Simulation summary

[DFT-PBEsol] triclinic BaK₂GeSSe₃ (space group P1, #1): volume = 29.0 Å3/atom
[DFT-r2SCAN] orthorhombic RuCu₃Al₈ (space group C222, #21): a = 4.901 Å, unit-cell parameter b = 8.437 Å, lattice constant c = 8.543 Å, ρ = 4.772 g/cc, mean NN distance = 2.514 Å
[OFR2] tetragonal W₅TaNi₂ (space group P4̄m2, #115): calculated bandgap = 0.00 eV
[HISS] orthorhombic Hf₅In₃ (space group Cmmm, #65): volume = 21.8 Å3/atom
[evGW0@r2SCAN] orthorhombic MgPb₃Se₂Te₂ (space group Cmm2, #35): calculated minimum vertical band gap = 1.149 eV
[r2SCAN+D3(BJ)] hexagonal WV₂S₄Se₂ (space group P6̄m2, #187): formation enthalpy = -0.92 eV/atom
[DFT-PBEsol] cubic LaZn₃O₄ (space group Pm3̄n, #223): ν_H = 0.353, longitudinal wave velocity of the polycrystalline aggregate = 5.491 km/s, polycrystalline transverse sound velocity = 2.615 km/s, Debye temperature from elastic constants = 378.5 K
[TM] trigonal W₃VS₇Te (space group P3m1, #156), non-spin-polarized: calculated bandgap = 0.00 eV
[DFT-PBEsol] orthorhombic WMoIrRh (space group Pmmm, #47): formation enthalpy = -0.26 eV/atom
[DFT-PBEsol] orthorhombic Ta₆MoW₄Fe (space group Imm2, #44): near-Fermi-level density of states (DOS, window half-width ≈ 0.4 eV) = 0.602 states/eV per atom
[DFT-PBEsol] tetragonal CoPd₄In₅ (space group P4/mmm, #123): formation enthalpy = -0.40 eV/atom
[r2SCAN+D3(BJ)] TiS2 (space group R-3m), at 3 GPa: a = 3.360 Å, lattice constant c = 17.84 Å, ρ = 3.198 g/cc, mean NN distance = 2.397 Å, minimum first-shell distance around Ti = 2.397 Å, longest center-to-vertex distance in the Ti coordination polyhedron = 2.397 Å [expt.: TiS2 (P-3m1) at ambient pressure: density = 3.22 g/cm³ (approximate)]